Calculated properties

* YNi4Al in P-6m2, -1% biaxial strain in the (10-10) plane: SevenNet-0 (machine-learned potential) strain energy per atom 2.046 meV per atom, mean in-plane normal stress in the tension-positive convention -2.337 GPa
* anatase TiO2, -2.4% biaxial strain in the (001) plane: Buckingham (force field) strain energy per atom 18.23 meV per atom, mean in-plane normal stress in the tension-positive convention -10.90 GPa
* Zn2PBr in R3m, -1% biaxial strain in the (0001) plane: PBE+D3(BJ) strain energy per atom 2.139 meV per atom, mean in-plane normal stress in the tension-positive convention -1.466 GPa
* 2H-SiC in P6_3mc, +1.5% biaxial strain in the (0001) plane: non-SCC DFTB (tight binding) strain energy per atom 7.297 meV per atom, mean in-plane normal stress in the tension-positive convention 6.905 GPa
* HfTiNb2N4 in P2/m, +1.5% biaxial strain in the (001) plane, other dimensions held: MACE-MPA-0 (machine-learned potential) strain energy per atom 9.060 meV per atom, mean in-plane normal stress in the tension-positive convention 8.553 GPa
* CuFeSe2 in P-42m, -3% biaxial strain in the (001) plane: SevenNet-0 (machine-learned potential) strain energy per atom 3.990 meV per atom, mean in-plane normal stress in the tension-positive convention -1.042 GPa
* Pd2Ni2GeSi3 in Pm, +1.5% biaxial strain in the (001) plane, other dimensions held: MACE-MPA-0 (machine-learned potential) strain energy per atom 5.854 meV per atom, mean in-plane normal stress in the tension-positive convention 4.322 GPa
* TiWO5 in Amm2, +4.5% uniaxial strain along [001]: DFT-r2SCAN strain energy per atom 15.16 meV per atom, uniaxial stress σ (positive in tension) 7.675 GPa